Computed values

a shorted FeCAP made of (001)-oriented Pca21 Hf0.5Zr0.5O2 and (100)-oriented, oxygen-terminated IrO2 electrodes (8 cation planes thick, ordered alloy, rutile IrO2 strained to fit the film, abrupt single-domain model, polarization counted from cubic fluorite, planes counted from the interface that the polarization points away from) was studied in r²SCAN+rVV10 (remark: not checked against measurements; the film became distorted at an interface), where its mean cation Bader charge in cation plane 7 equals 2.66 e and its mean cation Bader charge in cation plane 8 equals 2.63 e.

Within r²SCAN+rVV10, a hexagonal wurtzite Al0.67Sc0.33N(0001) slab between the Al-terminated (001) surfaces of two CoAl electrodes shorted together (8 cation planes thick, ordered alloy with zigzag chains of the rarer cation, CsCl-type CoAl strained to fit the film, abrupt single-domain model, planes counted from the interface that the polarization points away from) (remark: not checked against measurements) is found to have a mean cation Bader charge in cation plane 7 of 2.23 e and a mean cation Bader charge in cation plane 8 of 2.00 e.

Within r²SCAN+rVV10, the short-circuited Co/wz-Al0.75Sc0.25N/Co heterostructure with all layers (0001)-oriented (8 cation planes thick, ordered alloy with zigzag chains of the rarer cation, hcp Co strained to fit the film, abrupt single-domain model, planes counted from the interface that the polarization points away from) (remark: not checked against measurements; an electrode reconstructed) is found to have a mean cation Bader charge in cation plane 7 of 2.26 e and a mean cation Bader charge in cation plane 8 of 2.15 e.

a wurtzite AlN(0001) thin-film capacitor with its top and bottom Cr(110) electrodes shorted together (8 cation planes thick, bcc Cr strained to fit the film, abrupt single-domain model, planes counted from the interface that the polarization points away from) was studied in r²SCAN+rVV10 (remark: not checked against measurements), where its mean cation Bader charge in cation plane 7 equals 2.39 e and its mean cation Bader charge in cation plane 8 equals 2.15 e.

Within r²SCAN+rVV10, a zero-bias MIM junction of FE Hf0.5Zr0.5O2(001) (Pca2_1) with Mo(110) on both sides (8 cation planes thick, ordered alloy, bcc Mo strained to fit the film, abrupt single-domain model, polarization counted from cubic fluorite, polarized from bottom to top, with one O vacancy between cation planes 1 and 2 from the bottom, on a site that is fourfold in the bulk, one per 79 Å², neutral cell, planes counted from the interface that the polarization points away from) (remark: not checked against measurements; the defect is spread over several sites) is found to have a mean cation Bader charge in cation plane 7 of 2.66 e and a mean cation Bader charge in cation plane 8 of 2.26 e.

a short-circuited LaNiO3/BaTiO3/LaNiO3 (001) capacitor with a tetragonal P4mm film and LaO-terminated electrodes (17 cation planes thick, ending in TiO2, cubic perovskite LaNiO3 strained to fit the film, abrupt single-domain model, planes counted from the interface that the polarization points away from) was studied in r²SCAN+rVV10 (remark: not checked against measurements), where its mean cation Bader charge in cation plane 7 equals 2.30 e, its mean cation Bader charge in cation plane 8 equals 1.56 e, its mean cation Bader charge in cation plane 9 equals 2.30 e, its mean cation Bader charge in cation plane 10 equals 1.56 e, its mean cation Bader charge in cation plane 11 equals 2.30 e and its mean cation Bader charge in cation plane 12 equals 1.56 e.

Within r²SCAN+rVV10, a shorted capacitor of tetragonal (P4mm) PbTiO3 (001) between Pt(001) electrodes (9 cation planes thick, ending in TiO2, fcc Pt strained to fit the film, abrupt single-domain model, planes counted from the interface that the polarization points away from) (remark: not checked against measurements) is found to have a mean cation Bader charge in cation plane 7 of 2.30 e, a mean cation Bader charge in cation plane 8 of 1.44 e and a mean cation Bader charge in cation plane 9 of 2.13 e.

Within r²SCAN+rVV10, a shorted capacitor of polar (Pca21) Hf0.5Zr0.5O2 (001) between B-ended TiB2(0001) electrodes (8 cation planes thick, ordered alloy, AlB2-type TiB2 strained to fit the film, abrupt single-domain model, polarization counted from cubic fluorite, planes counted from the interface that the polarization points away from) (remark: not checked against measurements) is found to have a mean cation Bader charge in cation plane 7 of 2.67 e and a mean cation Bader charge in cation plane 8 of 2.48 e.

Within r²SCAN+rVV10, a shorted capacitor of wurtzite Al0.67Sc0.33N (0001) between Pt(111) electrodes (8 cation planes thick, ordered alloy with zigzag chains of the rarer cation, fcc Pt strained to fit the film, abrupt single-domain model, with 1/3 N removed for each outermost cation at its top interface, polarized toward the top interface, planes counted from the interface that the polarization points away from) (remark: not checked against measurements) is found to have a mean cation Bader charge in cation plane 7 of 2.23 e and a mean cation Bader charge in cation plane 8 of 2.07 e.

Within r²SCAN+rVV10, a shorted capacitor of wurtzite AlN (0001) between Rh(111) electrodes (8 cation planes thick, fcc Rh strained to fit the film, abrupt single-domain model, planes counted from the interface that the polarization points away from) (remark: not checked against measurements) is found to have a mean cation Bader charge in cation plane 7 of 2.40 e and a mean cation Bader charge in cation plane 8 of 2.31 e.

Within r²SCAN+rVV10, a shorted capacitor of tetragonal (P4mm) PbTiO3 (001) between RuO2-ended SrRuO3(001) electrodes (17 cation planes thick, ending in PbO, cubic perovskite SrRuO3 strained to fit the film, abrupt single-domain model, planes counted from the interface that the polarization points away from) (remark: not checked against measurements) is found to have a mean cation Bader charge in cation plane 7 of 1.43 e, a mean cation Bader charge in cation plane 8 of 2.31 e, a mean cation Bader charge in cation plane 9 of 1.43 e, a mean cation Bader charge in cation plane 10 of 2.31 e, a mean cation Bader charge in cation plane 11 of 1.43 e and a mean cation Bader charge in cation plane 12 of 2.31 e.

a shorted capacitor of polar (Pca21) Hf0.5Zr0.5O2 (001) between Ti-ended TiN(111) electrodes (8 cation planes thick, ordered alloy, rock-salt TiN strained to fit the film, abrupt single-domain model, polarization counted from cubic fluorite, polarized from bottom to top, with one O vacancy between cation planes 1 and 2 from the bottom, on a site that is threefold in the bulk, one per 79 Å², neutral cell, planes counted from the interface that the polarization points away from) was studied in r²SCAN+rVV10 (remark: not checked against measurements; the film became distorted at an interface), where its mean cation Bader charge in cation plane 7 equals 2.54 e and its mean cation Bader charge in cation plane 8 equals 1.96 e.

a hexagonal wurtzite Al0.75Sc0.25N(0001) slab between the Si-terminated (111) surfaces of two NiSi2 electrodes shorted together (8 cation planes thick, ordered alloy with zigzag chains of the rarer cation, fluorite-type NiSi2 strained to fit the film, abrupt single-domain model, planes counted from the interface that the polarization points away from) was studied in r²SCAN+rVV10 (remark: not checked against measurements), where its mean cation Bader charge in cation plane 7 equals 2.26 e and its mean cation Bader charge in cation plane 8 equals 2.19 e.

a hexagonal wurtzite Al0.75Sc0.25N(0001) slab between the Zr-terminated (111) surfaces of two ZrN electrodes shorted together (single-domain ordered alloy film of 8 cation planes, less abundant cation in zigzag chains, atomically sharp contacts to rock-salt ZrN strained to the film, first plane at the interface P points away from) was studied in r²SCAN+rVV10 (remark: not checked against measurements), where its mean cation Bader charge in cation plane 7 equals 2.26 e and its mean cation Bader charge in cation plane 8 equals 1.49 e.

a shorted capacitor of wurtzite GaN (0001) between N-ended TiN(111) electrodes (8 cation planes thick, rock-salt TiN strained to fit the film, abrupt single-domain model, planes counted from the interface that the polarization points away from) was studied in r²SCAN+rVV10 (remark: not checked against measurements; the electrode is strained by up to 6.6%; an electrode reconstructed), where its mean cation Bader charge in cation plane 7 equals 1.62 e and its mean cation Bader charge in cation plane 8 equals 1.63 e.

a hexagonal wurtzite Zn0.67Mg0.33O(0001) slab between the Nb-terminated (111) surfaces of two NbN electrodes shorted together (8 cation planes thick, ordered alloy with zigzag chains of the rarer cation, rock-salt NbN strained to fit the film, single domain, planes counted from the interface that the polarization points away from) was studied in r²SCAN+rVV10 (remark: not checked against measurements; an interface reacted), where its mean cation Bader charge in cation plane 7 equals 1.17 e and its mean cation Bader charge in cation plane 8 equals 0.72 e.

Within r²SCAN+rVV10, a wurtzite Al0.75Sc0.25N(0001) capacitor with B-terminated ZrB2(0001) electrodes under short-circuit boundary conditions (8 cation planes thick, ordered alloy with zigzag chains of the rarer cation, AlB2-type ZrB2 strained to fit the film, abrupt single-domain model, planes counted from the interface that the polarization points away from) (remark: not checked against measurements) is found to have a mean cation Bader charge in cation plane 7 of 2.26 e and a mean cation Bader charge in cation plane 8 of 2.22 e.

a zero-bias MIM junction of FE Hf0.5Zr0.5O2(001) (Pca2_1) with W(110) on both sides (8 cation planes thick, ordered alloy, bcc W strained to fit the film, abrupt single-domain model, polarization counted from cubic fluorite, with Al in place of all the outermost cations and 1/2 O removed for each outermost cation at its top interface, polarized away from the top interface, planes counted from the interface that the polarization points away from) was studied in r²SCAN+rVV10 (remark: not checked against measurements), where its mean cation Bader charge in cation plane 7 equals 2.66 e and its mean cation Bader charge in cation plane 8 equals 2.31 e.

Within r²SCAN+rVV10, a shorted FeCAP made of (001)-oriented Pca21 HfO2 and (111)-oriented, tantalum-terminated TaN electrodes (8-cation-layer single-domain film, rock-salt TaN electrodes strained to match it, atomically abrupt interfaces, polarization relative to the cubic fluorite phase, layers counted from the interface at the tail of the polarization vector) (remark: not checked against measurements; an electrode reconstructed) is found to have a mean cation Bader charge in cation plane 7 of 2.65 e and a mean cation Bader charge in cation plane 8 of 2.13 e.

Within r²SCAN+rVV10, a hexagonal wurtzite Ga0.67Sc0.33N(0001) slab between the N-terminated (111) surfaces of two TaN electrodes shorted together (single-domain ordered alloy film of 8 cation planes, less abundant cation in zigzag chains, atomically sharp contacts to rock-salt TaN strained to the film, first plane at the interface P points away from) (remark: not checked against measurements; the electrode is strained by up to 6.5%; an electrode reconstructed) is found to have a mean cation Bader charge in cation plane 7 of 1.70 e and a mean cation Bader charge in cation plane 8 of 1.72 e.

Within r²SCAN+rVV10, a shorted capacitor of tetragonal (P4mm) KNbO3 (001) between Al(001) electrodes (16 cation planes thick, ending in NbO2 below and KO above, fcc Al strained to fit the film, abrupt single-domain model, polarized toward the top interface, planes counted from the interface that the polarization points away from) (remark: not checked against measurements; an electrode reconstructed) is found to have a mean cation Bader charge in cation plane 7 of 2.84 e, a mean cation Bader charge in cation plane 8 of 0.83 e, a mean cation Bader charge in cation plane 9 of 2.83 e, a mean cation Bader charge in cation plane 10 of 0.83 e, a mean cation Bader charge in cation plane 11 of 2.83 e and a mean cation Bader charge in cation plane 12 of 0.83 e.

Within r²SCAN+rVV10, the short-circuited Ti/wz-Ga0.67Sc0.33N/Ti heterostructure with all layers (0001)-oriented (8 cation planes thick, ordered alloy with zigzag chains of the rarer cation, hcp Ti strained to fit the film, single domain, planes counted from the interface that the polarization points away from) (remark: not checked against measurements; an electrode reconstructed; an interface reacted) is found to have a mean cation Bader charge in cation plane 7 of 1.17 e and a mean cation Bader charge in cation plane 8 of 0.06 e.

a shorted capacitor of tetragonal (P4mm) BaTiO3 (001) between RuO2-ended SrRuO3(001) electrodes (17 cation planes thick, ending in BaO, cubic perovskite SrRuO3 strained to fit the film, abrupt single-domain model, with Pb in place of all the outermost cations at its top interface, polarized toward the top interface, planes counted from the interface that the polarization points away from) was studied in r²SCAN+rVV10 (remark: not checked against measurements), where its mean cation Bader charge in cation plane 7 equals 1.56 e, its mean cation Bader charge in cation plane 8 equals 2.30 e, its mean cation Bader charge in cation plane 9 equals 1.56 e, its mean cation Bader charge in cation plane 10 equals 2.30 e, its mean cation Bader charge in cation plane 11 equals 1.56 e and its mean cation Bader charge in cation plane 12 equals 2.30 e.

a shorted capacitor of wurtzite AlN (0001) between Ru(0001) electrodes (12 cation planes thick, hcp Ru strained to fit the film, abrupt single-domain model, planes counted from the interface that the polarization points away from) was studied in r²SCAN+rVV10 (remark: not checked against measurements), where its mean cation Bader charge in cation plane 7 equals 2.40 e, its mean cation Bader charge in cation plane 8 equals 2.40 e, its mean cation Bader charge in cation plane 9 equals 2.40 e, its mean cation Bader charge in cation plane 10 equals 2.40 e, its mean cation Bader charge in cation plane 11 equals 2.40 e and its mean cation Bader charge in cation plane 12 equals 2.28 e.